Simulation summary

Cr at the Si position in 4H-silicon carbide (4H polytype, charge +1, spin 1/2, on the hexagonal site of Si, about C1 symmetry, nucleus: C with 1 Cr at 1.89 Å and 3 Si at 1.90 to 1.92 Å, 1.89 Å from the atom with the most spin, mean of 3 alike) was studied in PBEsol on HSE06 geometries, where its isotropic ¹³C hyperfine coupling a equals -17.8 MHz, its axial ¹³C hyperfine coupling b (A∥ = a + 2b) equals 1.52 MHz and its net spin on the atom (in its Voronoi cell) equals -0.021 electrons.